HSE06@PBE gives AlAs3In2 [Cc] (+2% (010) biaxial strain, out-of-plane dimension fixed) a calculated electronic band gap of 0.71 eV. HSE06@PBE predicts that a 2D slab of ordered Mo0.5W0.5S2 has a calculated electronic band gap of 2.43 eV. r2SCAN+rVV10 gives Sc3InAlN5 [Cm] (+3.6% biaxial strain in the (100) plane) a calculated electronic band gap of 1.23 eV. DFT-HSE06 predicts that Y2Pt2O7 [Fd-3m] has a calculated electronic band gap of 3.29 eV. HSE06@PBE gives PbSSeZn [R3m] (at the lattice parameters of CdZnSSe) a calculated electronic band gap of 0.58 eV. DFT-r2SCAN gives C2WZr [Pmm2] (-3% uniaxial strain parallel to [001]) a calculated electronic band gap of 0.00 eV. DFT-HSE06 gives Cl2Mn [C2/m] (sheared by +2.25% between the [100] and [010] axes) a calculated electronic band gap of 4.88 eV. DFT-PBE gives LiAgO2 [C2/m] (at 10 GPa) a calculated electronic band gap of 0.42 eV. DFT (LDA) predicts that Ba3HfO9Ti2 [P4/mmm] (external pressure of 3 GPa) has a calculated electronic band gap of 1.75 eV. DFT-PBEsol predicts that HgZn5Te6 [Cm] (-1% biaxial strain in the (100) plane) has a calculated electronic band gap of 0.83 eV. optB86b-vdW gives Li9P2N [R-3m] (-1.5% biaxial strain in the (10-10) plane) a calculated electronic band gap of 0.96 eV. HSE06@PBE gives BaHfO2S [P4/mmm] (at the lattice parameters of PbHfO2S) a calculated electronic band gap of 3.42 eV. HSEsol predicts that GeHfIn2O7 [Cm] has a calculated electronic band gap of 3.89 eV. DFT-PBE gives ordered Hg0.125Zn0.875Se0.125Te0.875 [Pm] (+1% uniaxial strain parallel to [001]) a calculated electronic band gap of 0.39 eV. DFT-HSE06 predicts that a 2D slab of GePb3SSe2Te has a calculated electronic band gap of 1.61 eV. B3PW91 predicts that cubic O3W has a calculated electronic band gap of 1.89 eV. In experiments on O3W (phase not stated), the band gap is 2.7 eV (indirect, approximate). DFT-PBEsol gives Ni5Pd3 [Pm] (+2.4% equibiaxial strain in (001)) a calculated electronic band gap of 0.00 eV. HSE06@PBE predicts that ordered Hf0.5Zr0.5O2 [I41/a] has a calculated electronic band gap of 6.28 eV. DFT-PBE predicts that ordered Hf0.5Ti0.5O2 [I-4m2] has a calculated electronic band gap of 2.22 eV. Measurements on Hf0.5Ti0.5O2 (orthorhombic, Pbcn) find an optical gap of 3.42 eV (nanostructure, nanocrystalline sputtered film, allowed indirect transition, optical transmission). DFT-r2SCAN gives Pt2CoNiSi4 [Pm] (at 12 GPa) a calculated electronic band gap of 0.00 eV. B3LYP predicts that zinc-blende ScN [F-43m] has a calculated electronic band gap of 4.07 eV. In the lab, ScN (Fm-3m) shows a band gap of 0.9 eV. HSEsol gives ordered SbTe0.5Se0.5 [P3m1] (-1% equibiaxial strain in (0001)) (remark: doubtful: the step to a band edge, which was taken from another method's bands, may not hold here) a calculated electronic band gap of 0.25 eV. DFT (LDA) gives B33 ZrNi [Cmcm] (at 5 GPa) a calculated electronic band gap of 0.00 eV. In experiments on ZrNi (CrB type, Cmcm) at ambient pressure, the band gap is 0 eV (a metal, no gap). DFT-PBEsol gives ordered TlCl0.5Br0.5 [R-3m] a calculated electronic band gap of 1.94 eV.